| compound | case | method | remark | result |
|---|---|---|---|---|
| amorphous InGaZnO4 | O atom (bonded to 2 In and 1 Zn; to 2 In and 2 Zn without the defect; 3.07 Å from the defect) at an O vacancy (charge 0; the missing O was bonded to 1 In, 1 Ga and 2 Zn; nearest metals Ga at 1.7 Å, Zn at 1.8 Å, Zn at 2.3 Å, In at 2.4 Å and Zn at 3.2 Å) | LAK on r2SCAN geometries | such values missed their lab check; a learned potential made the glass | NQCC C_Q for ¹⁷O 4.50 MHz |
| amorphous In-Ga-Zn oxide (In:Ga:Zn = 2:2:1) | O atom (bonded to 1 In, 1 Ga and 1 Zn at 1.83 to 2.10 Å), defect-free, quenched sample 2 | LAK on r2SCAN geometries | such values missed their lab check; a learned potential made the glass | NQCC C_Q for ¹⁷O 3.48 MHz |
| amorphous In-Ga-Zn-O (In:Ga:Zn = 1:1:4) | O atom (bonded to 3 Zn; to 4 Zn without the defect; 1.81 Å from the defect) at interstitial H (charge -1; as a hydroxyl; nearest metals Zn at 2.2 Å, Zn at 2.7 Å, In at 2.7 Å, Zn at 2.7 Å and Zn at 2.8 Å) | LAK on r2SCAN geometries | such values missed their lab check; a learned potential made the glass; it may ionize in a larger cell; metals trap two of the electrons, and in HSE06 such forms are almost never as stable as charge +1 | NQCC C_Q for ¹⁷O 3.44 MHz |
| amorphous In-Ga-Zn oxide (In:Ga:Zn = 3:1:1) | O atom (bonded to 1 In and 2 Zn; to 2 In and 2 Zn without the defect; 2.84 Å from the defect) at an O vacancy holding one H (charge +1; as H on metal; the missing O was bonded to 1 In and 3 Zn; nearest metals Zn at 2.0 Å, Zn at 2.1 Å, Zn at 2.4 Å, In at 2.5 Å and In at 3.0 Å) | LAK on r2SCAN geometries | such values missed their lab check; a learned potential made the glass; the sign means little, as η is near 1 | NQCC C_Q for ¹⁷O -2.62 MHz |
| amorphous In-Ga-Zn-O (In:Ga:Zn = 3:2:1) | O atom (bonded to 2 In, 1 Ga and 1 Zn; 2.61 Å from the defect) at an O vacancy holding one H (charge -1; as H on metal; the missing O was bonded to 3 In and 1 Ga; nearest metals Ga at 2.0 Å, In at 2.3 Å, In at 2.3 Å, In at 2.8 Å and Zn at 3.5 Å) | LAK on r2SCAN geometries | such values missed their lab check; a learned potential made the glass; it may ionize in a larger cell; metals trap two of the electrons, and in HSE06 such forms are almost never as stable as charge +1; includes a lasting rearrangement of the glass | NQCC C_Q for ¹⁷O -2.82 MHz |
| amorphous In-Ga-Zn-O (In:Ga:Zn = 1:1:2) | O atom (bonded to 1 In, 1 Ga and 2 Zn; 3.91 Å from the defect) at an O vacancy holding two H (charge +2; as one H on metal and a hydroxyl; the missing O was bonded to 1 In and 3 Zn; nearest metals Zn at 2.0 Å, Zn at 2.0 Å, In at 2.1 Å, Zn at 2.4 Å and Zn at 3.6 Å) | HSE06 on r2SCAN geometries | such values missed their lab check; a learned potential made the glass | NQCC C_Q for ¹⁷O 4.34 MHz |
| amorphous In-Ga-Zn oxide (In:Ga:Zn = 2:3:1) | O atom (bonded to 2 In and 2 Zn at 1.97 to 2.09 Å), defect-free, quenched sample 1 | HSE06 on r2SCAN geometries | such values missed their lab check; a learned potential made the glass | NQCC C_Q for ¹⁷O 2.90 MHz |
| amorphous In-Ga-Zn-O (In:Ga:Zn = 2:1:1) | O atom (bonded to 1 In and 3 Ga; 3.06 Å from the defect) at an O vacancy (charge 0; the missing O was bonded to 2 Ga and 1 Zn; nearest metals Zn at 1.5 Å, Ga at 1.6 Å, Ga at 2.3 Å, Ga at 2.5 Å and Ga at 3.4 Å) | HSE06 on r2SCAN geometries | such values missed their lab check; a learned potential made the glass | NQCC C_Q for ¹⁷O -1.86 MHz |
| amorphous In-Ga mixed oxide with a molar In-to-Ga ratio of 1:2 | O atom (bonded to 3 Ga; to 1 In and 2 Ga without the defect; 2.08 Å from the defect) at an O vacancy (charge +2; the missing O was bonded to 4 Ga; nearest metals Ga at 2.1 Å, Ga at 2.1 Å, Ga at 2.1 Å, Ga at 2.2 Å and Ga at 3.3 Å) | LAK on r2SCAN geometries | such values missed their lab check; a learned potential made the glass | NQCC C_Q for ¹⁷O 4.17 MHz |
| amorphous In-Zn mixed oxide with a molar In-to-Zn ratio of 1:1 | O atom (bonded to 2 In and 1 Zn; 3.18 Å from the defect) at interstitial H (charge -1; as H on metal; nearest metals In at 1.8 Å, Zn at 2.3 Å, Zn at 2.7 Å, Zn at 2.9 Å and Zn at 3.0 Å) | r²SCAN | such values missed their lab check; a learned potential made the glass; usually not the lowest form at this charge; includes a lasting rearrangement of the glass | NQCC C_Q for ¹⁷O 3.53 MHz; quadrupolar asymmetry 0.11 |
| a-In₂O₃ | O atom (bonded to 3 In at 2.05 to 2.11 Å), quenched sample no. 3, free of defects | r2SCAN with semicore states | such values missed their lab check; a learned potential made the glass | NQCC C_Q for ¹⁷O 5.04 MHz |
| amorphous In-Ga-Zn-O (In:Ga:Zn = 1:2:1) | O atom (bonded to 1 In and 2 Ga; to 1 In and 3 Ga without the defect; 3.90 Å from the defect) at an O vacancy (charge +2; the missing O was bonded to 1 In and 2 Ga; nearest metals In at 1.8 Å, Ga at 1.9 Å, Ga at 2.2 Å, Ga at 3.5 Å and Zn at 3.7 Å) | r²SCAN | such values missed their lab check; a learned potential made the glass; includes a lasting rearrangement of the glass | NQCC C_Q for ¹⁷O 5.64 MHz; quadrupolar asymmetry 0.40 |